DFT results

According to r²SCAN, Hf2Si2TaW (P21/m) (4 + 4 superlattice) has a mean interatomic distance between tungsten and its 6 nearest neighbouring atoms of 2.643 Å and a mean interatomic distance between tantalum and its 6 nearest neighbouring atoms of 2.658 Å.